DFT results

GFN1-xTB (tight binding) predicts that monoclinic In2AlGa3P6 (Cm) has a mixing enthalpy with respect to C2/m InGa2P3 and C2/m InAl2P3 of -2.477 meV/atom.